Crystal & Space group & Case & Theory & Result \\
\hline
SiS2-type BeCl2 & - & substitutional oxygen impurity at the chlorine site, growth conditions most conducive to defect formation & r²SCAN+rVV10 with HSE06 band edges & formation energy for EF in the middle of the band gap 1.89 eV \\
LaAl2Ge2 & P-3m1 & (10-11) slab, top layer Al, then Ge & r2SCAN meta-GGA & surface energy σ 0.73 J/m² \\
BaNb2O6 & C222_1 & (001) slab, top layer a half layer of Ba2O2, then 3 O & r2SCAN meta-GGA & avg. surface energy γs 0.89 J/m²; mean tensile surface stress τ (in-plane average) 0.3 N/m \\
rocksalt NiO & - & - & r²SCAN+U & minimum nickel–oxygen bond distance d_min 2.09 Å \\